DFT results

| formula | symmetry | system | functional | remark | surface energy σ [J m⁻²] |
|---|---|---|---|---|---|
| (100)-oriented tetragonal CaPt4Ga2 surface | No. 136 | - | GGA-PBEsol | - | 1.55 |
| (201)-oriented monoclinic NdCu2Sn2 surface | No. 12 | - | r2SCAN+rVV10 | - | 1.12 |
| (21-30)-oriented hexagonal Er3CuAl3Ge2 surface | No. 189 | - | GGA-PBEsol | - | 1.40 |
| (10-14)-oriented trigonal LiTi2Ir3 surface | No. 164 | - | r²SCAN | - | 2.71 |
| (201)-oriented tetragonal ScZr2Sb surface | No. 131 | - | GGA-PBEsol | - | 1.46 |
| (01-15)-oriented rhombohedral InSnO2 surface | No. 166 | - | r²SCAN | - | 0.49 |
| (001)-oriented orthorhombic BaTbAgTe3 surface | No. 63 | - | r²SCAN | - | 0.44 |
| (10-10)-oriented hexagonal BaAl(BO3)F2 surface | No. 190 | - | r2SCAN+rVV10 | - | 1.05 |
| (105)-oriented tetragonal SrAu2Se2 surface | No. 141 | - | r²SCAN | perhaps lowered by a distortion | 0.41 |
| Pb2HfZrO6 | Cm | (201) surface | r²SCAN | - | 1.20 |
| (001)-oriented tetragonal BaAl3Si surface | No. 107 | - | GGA-PBEsol | - | 0.80 |
| (0001)-oriented rhombohedral Pr3P2 surface | No. 166 | - | r2SCAN+D4 | - | 0.63 |